[r2SCAN] LaRuAl4Ge2 [P4/mmm]: L* (CIELAB colour) = 78, a* coordinate in CIELAB color space = 1, yellowness (b*) = 2, C*ab = 2
[r2SCAN+rVV10] BaAu2Bi2 [I4/mmm]: L* (CIELAB colour) = 73, a* coordinate in CIELAB color space = 8, yellowness (b*) = 3, C*ab = 8
[r2SCAN] WGa4 [Im-3m]: L* (CIELAB colour) = 73, a* coordinate in CIELAB color space = -3, yellowness (b*) = -5, C*ab = 6
[r2SCAN] In7Sb [Fm-3m]: L* (CIELAB colour) = 94, a* coordinate in CIELAB color space = -1, yellowness (b*) = 1, C*ab = 1
[r2SCAN] BaAgGa2Si [Imm2]: L* (CIELAB colour) = 79, a* coordinate in CIELAB color space = -3, yellowness (b*) = -1, C*ab = 4
[r2SCAN] La2Cu5Ga3 [Ibam]: L* (CIELAB colour) = 79, a* coordinate in CIELAB color space = 5, yellowness (b*) = 6, C*ab = 8
[r2SCAN] LaRu2 [P63/mmc]: L* (CIELAB colour) = 83, a* coordinate in CIELAB color space = 2, yellowness (b*) = 2, C*ab = 3
[r2SCAN+rVV10] BaGaSbF [P4/nmm]: L* (CIELAB colour) = 70, a* coordinate in CIELAB color space = -8, yellowness (b*) = 12, C*ab = 14
[r2SCAN] NbVRh2 [P4/mmm]: L* (CIELAB colour) = 82, a* coordinate in CIELAB color space = 1, yellowness (b*) = -2, C*ab = 2
[r2SCAN] ZrPd3 [P63/mmc]: L* (CIELAB colour) = 81, a* coordinate in CIELAB color space = -8, yellowness (b*) = 1, C*ab = 8
[r2SCAN] ScGaSi [C2/m]: L* (CIELAB colour) = 79, a* coordinate in CIELAB color space = 1, yellowness (b*) = 2, C*ab = 2
[r2SCAN] Hf5Al2C3 [R-3m]: L* (CIELAB colour) = 72, a* coordinate in CIELAB color space = 5, yellowness (b*) = 1, C*ab = 5
[r2SCAN] Y2Ni3RuGe4 [P-4m2]: L* (CIELAB colour) = 76, a* coordinate in CIELAB color space = -2, yellowness (b*) = 4, C*ab = 4
[r2SCAN+rVV10] Y6CuTe5 [C2/m]: L* (CIELAB colour) = 57, a* coordinate in CIELAB color space = 3, yellowness (b*) = -1, C*ab = 3
[r2SCAN] Hf2Mn [P-3m1]: L* (CIELAB colour) = 79, a* coordinate in CIELAB color space = 1, yellowness (b*) = 5, C*ab = 5
[r2SCAN] Zr3Cu2Zn [Cmmm]: L* (CIELAB colour) = 77, a* coordinate in CIELAB color space = 0.00, yellowness (b*) = 5, C*ab = 5
[r2SCAN] MnNi2Ir [I-4m2]: L* (CIELAB colour) = 85, a* coordinate in CIELAB color space = -1, yellowness (b*) = 0.00, C*ab = 1
[r2SCAN] Ca3Cu2Au9 [Immm]: L* (CIELAB colour) = 80, a* coordinate in CIELAB color space = 1, yellowness (b*) = 5, C*ab = 5
[r2SCAN] TiPd5Ge [P4/mmm]: L* (CIELAB colour) = 84, a* coordinate in CIELAB color space = -3, yellowness (b*) = 2, C*ab = 4
[r2SCAN] Au8Zn [Immm]: L* (CIELAB colour) = 87, a* coordinate in CIELAB color space = 7, yellowness (b*) = 31, C*ab = 32
[r2SCAN+rVV10] La6SbP2S3 [C2/m]: L* (CIELAB colour) = 57, a* coordinate in CIELAB color space = -6, yellowness (b*) = -5, C*ab = 8
[r2SCAN] Hf4GaAsN2 [P-6m2]: L* (CIELAB colour) = 77, a* coordinate in CIELAB color space = 3, yellowness (b*) = -4, C*ab = 5
[r2SCAN] La3PtAl3Ge2 [P-62m]: L* (CIELAB colour) = 78, a* coordinate in CIELAB color space = -2, yellowness (b*) = 1, C*ab = 2
[r2SCAN] ordered LaZr0.5Ti0.5Ir [Ibam]: L* (CIELAB colour) = 74, a* coordinate in CIELAB color space = 4, yellowness (b*) = 0.00, C*ab = 4